HSE06 gives Cr7NiMo8B8 in Cm (remark: doubtful: it includes the strain energy of another functional's geometry) an alloy formation enthalpy from the P4/nbm parent compounds CrMoB and NiMoB of 8.701 meV per atom.